First-principles data

When BaMg(CO3)2 in R-3m is calculated with GW (G₀W₀@r2SCAN), the theoretical VBM–CBM gap is 7.7 eV.
When RaGa2SiS6 in P1 is calculated with HSE06, the theoretical VBM–CBM gap is 4.0 eV.
When monoclinic C18H22Cl4N10O3Re2 in No. 12 is calculated with HSE06, the theoretical VBM–CBM gap is 2.6 eV.
When Cs4KBr5 in I4/mmm is calculated with HSE06, the theoretical VBM–CBM gap is 5.5 eV.
We ran HSE06 on rhombohedral ordered PtBr0.5Cl0.5 in No. 160 and found that its theoretical VBM–CBM gap is 1.5 eV.
We ran r2SCAN on orthorhombic Sc3Co4Al in No. 47 and found that its theoretical VBM–CBM gap is 0.0 eV.
We ran HSE06 on rhombohedral Cu2TcBr6 in No. 148 and found that its theoretical VBM–CBM gap is 1.6 eV.
When cubic Rb2KScH6 in No. 225 is calculated with HSE06, the theoretical VBM–CBM gap is 4.3 eV.